Computed values

When In4As3P (P-43m) is calculated with PET-OMat-S (machine-learned potential), the cell volume per atom is 29 Å^3/atom.

We ran r2SCAN on cubic Mn3InC (Pm-3m, No. 221) (spin-restricted) (remark: doubtful: it includes the strain energy of another functional's geometry) and found that its energy referenced to the solution from a ferromagnetic initial guess is 629.9 meV per Mn atom.

When orthorhombic MgZnO2 (Cmmm, No. 65) (+1.6% biaxial strain parallel to (001), zero out-of-plane strain) is calculated with PBE, the average nearest-neighbor distance ⟨d_NN⟩ is 1.989 Å, the shortest O–neighbor distance in the first coordination shell is 1.978 Å and the distance from O to its farthest first-shell neighbor is 2.050 Å.

When tetragonal Ga3AlAs4 (P-4m2, No. 115) is calculated with HSE06@PBE, the calculated E_g^dir is 1.227 eV. Experimentally, Ga0.75Al0.25As (alloy, F-43m) has a band gap of 1.81 eV (film, 300 K, direct, reflectivity).